Simulation summary

crystal  space group  system  theory  result
ZnAs  Pbca  at 12 GPa  r2SCAN meta-GGA  longest As–neighbour distance in the first coordination sphere 2.566 Å; volumetric change -11.66 %
orthorhombic IrAsTe  Pmn2_1, #31  +2% biaxial strain in the (100) plane  r2SCAN meta-GGA  longest As–neighbour distance in the first coordination sphere 2.710 Å; relative change in the (100) interplanar spacing -1.325 %
Ga3AlN3As  Pm  -2.4% biaxial strain in the (001) plane  r2SCAN meta-GGA  longest As–neighbour distance in the first coordination sphere 2.322 Å; relative change in the (001) interplanar spacing 1.966 %
monoclinic Sc3AsS2Se4  Cm, #8  +1.5% uniaxial strain along [010]  r2SCAN+D3(BJ)  longest As–neighbour distance in the first coordination sphere 2.532 Å; average transverse strain -0.345 %
InGa3Sb3As  Pmm2  -0.75% uniaxial strain along [100]  r2SCAN meta-GGA  longest As–neighbour distance in the first coordination sphere 2.541 Å; average transverse strain 0.171 %
orthorhombic ordered Ga0.4Al0.6P0.8As0.2  Imm2, #44  -2.4% biaxial strain in the (010) plane  r2SCAN meta-GGA  longest As–neighbour distance in the first coordination sphere 2.415 Å; relative change in the (010) interplanar spacing 1.495 %
orthorhombic AsF3  Pna2_1, #33  at 3 GPa  r2SCAN+D3(BJ)  longest As–neighbour distance in the first coordination sphere 1.759 Å; volumetric change -12.96 %
monoclinic Cu3AsTe2Se2  C2, #5  +3% uniaxial strain along [001]  r2SCAN meta-GGA  longest As–neighbour distance in the first coordination sphere 2.674 Å; average transverse strain -1.126 %
orthorhombic B4P2AsSb  Amm2, #38  at 7.5 GPa  r2SCAN meta-GGA  longest As–neighbour distance in the first coordination sphere 2.076 Å; volumetric change -4.701 %
orthorhombic Al3B2As5  Imm2, #44  -  HSE06 hybrid DFT  longest As–neighbour distance in the first coordination sphere 2.450 Å
orthorhombic Ga6InAs5Sb2  Imm2, #44  +1% biaxial strain in the (001) plane  r2SCAN meta-GGA  longest As–neighbour distance in the first coordination sphere 2.626 Å; relative change in the (001) interplanar spacing -0.904 %
Sn7GeAs8Se8  P2  at 4 GPa  r2SCAN+D3(BJ)  longest As–neighbour distance in the first coordination sphere 2.617 Å; volumetric change -11.54 %
orthorhombic Al6As5Sb  C222, #21  at 2 GPa  r2SCAN meta-GGA  longest As–neighbour distance in the first coordination sphere 2.459 Å; volumetric change -2.590 %
orthorhombic ordered In0.25Al0.75P0.25As0.75  Pmm2, #25  at 8 GPa  r2SCAN meta-GGA  longest As–neighbour distance in the first coordination sphere 2.532 Å; volumetric change -8.511 %
orthorhombic ordered In0.25Ga0.75As  Pmm2, #25  +0.5% biaxial strain in the (010) plane  HSE06 hybrid DFT  longest As–neighbour distance in the first coordination sphere 2.625 Å; relative change in the (010) interplanar spacing -0.271 %
monoclinic As2Se3  -  -1% uniaxial strain along [001]  r2SCAN+D3(BJ)  longest As–neighbour distance in the first coordination sphere 2.443 Å; average transverse strain 0.367 %